crystal, symmetry, case, theory, depth ΔE of the deepest defect level from the closer of E_c and E_v [eV]
MgZnGeO₄, "P4₁22, tetragonal", Auᵢ defect, "r²SCAN, against HSE06's band edges", 1.03